Computed values

PET-OMat-S+D3(BJ) (machine-learned potential) predicts that Ca1 Cs2 O2 (No. 164) (remark: without LO-TO splitting) has a highest Γ-point phonon frequency of 395 cm-1.
r2SCAN predicts that ScGaN2 (P3m1) (remark: without LO-TO splitting) has a highest Γ-point phonon frequency of 635 cm-1.
PET-OMat-S (machine-learned potential) predicts that Ca2 Cs1 Rb1 Sb2 (No. 99) (remark: without LO-TO splitting) has a highest Γ-point phonon frequency of 185 cm-1.
HSE12s predicts that Cd1 S3 Te2 Zn4 (No. 160) (remark: without LO-TO splitting) has a highest Γ-point phonon frequency of 334 cm-1.